First-principles data

| compound | space group | case | functional | remark | result |
|---|---|---|---|---|---|
| sphalerite-type AlN with Sr and Ti occupying 16.7% and 16.7% of the cation sublattice, respectively | - | 0 GPa, Al₃₂Sr₈Ti₈N₄₈ quasirandom supercell, single configuration | r²SCAN | not checked against measurements | lattice constant a 4.595 Å |
| a-InZnO (In:Zn = 2:1) | - | O atom (neighbours In at 2.08 Å (which has 6 O), In at 2.12 Å (5 O), In at 2.14 Å (5 O)), pristine structure from quench run 4, 1 eV line broadening, absolute energy scale set by the measured peak of ZnO | r²SCAN with half a core hole | such values missed their lab check; a learned potential made the glass | O K-edge onset energy (σ = 0.25 Mb) 531.00 eV; O K-edge XAS centroid (528–548 eV) 538.31 eV; photon energy of the 1st of 4 absorption maxima at the oxygen K edge 533.0 eV; O K-edge absorption peak energy (2nd of 4 peaks) 539.5 eV; O K-edge absorption peak energy (3rd of 4 peaks) 542.1 eV; O K-edge XAS peak position (4th of 4 peaks) 547.0 eV |
| In₂O₃ with an amorphous structure | - | In atom (bonded to 6 O; 3.28 Å from the defect) at an O vacancy holding two H (charge +2; as one H on metal and a hydroxyl; the missing O was bonded to 4 In; nearest metals In at 2.1 Å, In at 2.1 Å, In at 2.4 Å, In at 2.6 Å and In at 3.5 Å) | r²SCAN | not checked against measurements; a learned potential made the glass; without the cell's charged background, about 0.2 eV higher per unit of positive charge; with the core hole its sign may differ | ΔE_B(In 1s, initial state) with respect to the pristine-film In average -0.21 eV; initial-state ΔBE(In 1s) vs. the same atom without the defect 0.04 eV |
| HfO₂:Ba,W (6.25 and 6.25 cat%, respectively) in the monoclinic P21/c phase | - | 0 GPa, Hf₂₈Ba₂W₂O₆₄ quasirandom supercell, single configuration | HSE06 | not checked against measurements | average high-frequency dielectric constant ε_∞ 4.29 |
| CH₃N* on ScSi(010) (Sc/Si termination, cell with c < a < b) | - | - | rev-vdW-DF2 | - | net charge of the adsorbed species by Bader analysis -1.34 e; work function change upon adsorption at one adsorbate per 1.16 nm² -0.05 eV; wavenumber of the stiffest harmonic adsorbate mode 2941 cm⁻¹ |
| aqueous etch step in which OH⁻ breaks the Si-N bond of SiF₂-NH in silicon nitride modeled as the ring cluster SiF₂NH(SiH₂NH) | - | 3 added explicit waters, c(etchant) = 1 mol/L, along the associative path | ωB97M-V/SMD//B3LYP-D4 | this method missed its lab check; the change with temperature is unreliable; ωB97M-V's Si-N barriers are far below those from measured etch rates | activation free energy at 80 °C (largest rise from the reactants or any earlier minimum) 47.0 kJ mol⁻¹; per-bond log10 TST rate (rate in s⁻¹) for 1 M etchant at T = 80 °C 5.9 |
| ordered Hf₀.₅Zr₀.₅O₂ | Pc | N_O-W_Hf, polar orthorhombic phase, Hf and Zr in alternate (001) planes, charge +3, at a 3-fold site of O, C1 symmetry, atom: the defect's N, with 1 O, 1 W and 1 Zr as neighbours | r²SCAN | the structure may be metastable in r2SCAN | ω_E (stiffest axis, all other atoms clamped) 864 cm⁻¹; Einstein wavenumber along the intermediate principal axis (all other atoms fixed) 610 cm⁻¹; Einstein-oscillator wavenumber ν̃_E for one atom vibrating along its axis of smallest force constant in an otherwise rigid lattice 387 cm⁻¹ |
| short-circuited Ru(0001)/HfO₂(001)/Ru(0001) capacitor with a polar Pca2_1 film | - | 8 cation planes thick, hcp Ru strained to fit the film, abrupt single-domain model, polarization counted from cubic fluorite, polarized from bottom to top, with one O moved from the film's outermost layer into the electrode at the top interface, one per 79 Å², neutral cell | PBEsol on r²SCAN+rVV10 geometries | the same calculation in r2SCAN+rVV10 missed its lab check; the electrode is strained by up to 6.4% | net energy of relocating that O atom into the electrode 4.17 eV |
| 4H-SiC | - | Cl_C-N_C, 4H polytype, charge -1, spin 1/2, on the hexagonal site of C and the hexagonal site of C, about C1 symmetry, nucleus: Si with 4 C at 1.88 to 1.89 Å, 2.68 Å from the atom with the most spin | HSE06 | - | site spin magnetisation (Voronoi-cell integration) 0.061 electrons; s-projected spin magnetization within the atom's PAW sphere 0.003 electrons; spin-up minus spin-down p occupation in the atom's PAW sphere 0.003 electrons; d-orbital spin population in the atom's PAW sphere 0.014 electrons |
| WSi2 | I4/mmm | interstitial F, another low site, F next to 1 Si and 2 W, 1.04 Å from the nearest ideal Si site | PBEsol on rescaled r²SCAN geometries | not checked against measurements | E − E_ref (no ZPE, ref. = most stable site in r2SCAN, with F adjacent to 1 Si + 1 W) -0.04 eV |
| the transition state of the gas-phase protolysis W(CH3O)F5 + CH3OH → W(CH3O)2F4 + HF | - | singlet path | ωB97X-D3(BJ) | - | bond-breaking W···F distance 2.39 Å; Mayer bond order of the breaking W–F bond 0.32; bond-breaking H···O distance 1.32 Å; Mayer bond order of the breaking H–O bond 0.31; interatomic distance R(W-O) of the incipient bond 2.04 Å; MBO of the forming W–O bond 0.76 |
| Rh(acac)(cod) adsorbed on Rh(211) precovered with 7.9 NH per nm² | - | 1.78 nm² cell, acac: acetylacetonate, cod: 1,5-cyclooctadiene | rev-vdW-DF2 | this method missed its lab check on clean surfaces | E_ads (negative if bound) -1.34 eV |
| gas-phase ligand exchange Rh(hfac)(CO)2 + BH3 → RhH(CO)2 + BH2OC(CF3)(CHC(CF3)(O)) | - | hfac: hexafluoroacetylacetonate | ωB97X-D3(BJ) | - | newly formed Rh–H bond distance in product 1 1.52 Å; Mayer's bond order for the new rhodium-hydrogen bond in the first-listed product 0.92; Hirshfeld charge of Rh in the first product 0.08 e; length of the new boron–oxygen bond in the second reaction product 1.55 Å; Mayer bond order of the second product's new boron–oxygen bond 1.52; charge on the boron centre in the second product by Hirshfeld partitioning 0.09 e |
| a-InGaO (In:Ga = 1:2) | - | Ga atom (bonded to 4 O; to 5 O without the defect; 2.52 Å from the defect) at an O vacancy (charge +2; the missing O was bonded to 1 In and 2 Ga; nearest metals In at 2.4 Å, Ga at 2.5 Å, Ga at 2.6 Å, Ga at 2.8 Å and Ga at 3.2 Å) | r²SCAN | not checked against measurements; a learned potential made the glass; includes a lasting rearrangement of the glass; without the cell's charged background, about 0.2 eV higher per unit of positive charge; with the core hole its sign may differ | ΔE_B(Ga 1s, initial state) with respect to the pristine-film Ga average -0.24 eV; initial-state ΔBE(Ga 1s) vs. the same atom without the defect -0.10 eV |
| Si₂N₂O | Cmc2₁ | Al_Si-O_N, lowest-energy structure taken separately for each charge | HSE06 | the supercell may bias an open shell's anisotropy; not checked against measurements | E_f(strained) − E_f(unstrained) for q = +1 at E_F = E_VBM, hydrostatic ΔV/V_0 = -1.5% 12 meV; E_f(strained) − E_f(unstrained) for q = +1 at E_F = E_VBM, hydrostatic ΔV/V_0 = +1.5% -28 meV; strain-induced shift in formation energy under -2% in-plane biaxial strain on (001), q = +1, E_F = E_VBM -35 meV; ΔE_f (q = +1, E_F = E_VBM) at -1% strain under uniaxial stress along [100] 19 meV; ΔE_f (q = +1, E_F = E_VBM) at +1% strain under uniaxial stress along [100] -27 meV |
| rutile TiO₂ | - | Os_Ti center, charge -1, spin 1/2, about C2h symmetry, nucleus: O with 2 Ti at 1.87 to 1.93 Å and 1 Os at 2.06 Å, 2.06 Å from the atom with the most spin, mean of 2 alike | r²SCAN on HSE06 geometries | - | electric quadrupole interaction constant eQV_zz/h of O-17 -3.66 MHz; site spin magnetisation (Voronoi-cell integration) 0.004 electrons |